Simulation summary

[DD-RSH-CAM] lithium hexahydridoplatinate(IV) (Li2PtH6) (Fm-3m, cubic), uniaxial strain ε = -2% along [110]: theoretical smallest direct gap = 6.236 eV